Computed values

crystal  method  remark  shortest adatom–Co bond length at the saddle point of the hop with the lowest activation energy [Å]  perpendicular height at the transition state for the most favourable hop, referenced to the clean surface's highest atom [Å]  Bader charge at the saddle point of the lowest-barrier hop [e]  absolute Hirshfeld spin moment of the adatom at the saddle point of the easiest hop [μ_B]
isolated Mo adatom on Co(0001) with 25% Ni in the top layer  RPBE  functionals disagree on its spin; the added element's arrangement is assumed  2.14  1.65  0.36  1.26